Ge, substitutional boron impurity next to a substitutional bismuth impurity, at the measured lattice, charge 0, C3v symmetry | r²SCAN | average B–Ge bond length (3 bonds of the defect B, 64-site supercell, single k-point): 2.134 angstrom | total spin moment m_spin: 0 μ_B